Computed values

We ran transition-state theory on PBEsol on a single Ni adatom on Rh(111) under 1.5% of biaxial tension (remark: not checked against measurements; only a scale, as the barrier is under 3 kT) and found that its k_hop per path along the easiest direction (T = 400 °C) is 1.7e+11 s⁻¹. When a single Y adatom on monolayer MoTe2 is calculated with transition-state theory on PBEsol with r2SCAN+rVV10's prefactor (remark: the same calculation in r2SCAN+rVV10 missed its lab check on barriers; a closer site of lower spin may have been missed), the k_hop per path along the easiest direction (T = 25 °C) is 12000 s⁻¹, the k_hop per path along the easiest direction (T = 100 °C) is 580000 s⁻¹, the k_hop per path along the easiest direction (T = 250 °C) is 4.6e+07 s⁻¹ and the k_hop per path along the easiest direction (T = 400 °C) is 5.3e+08 s⁻¹.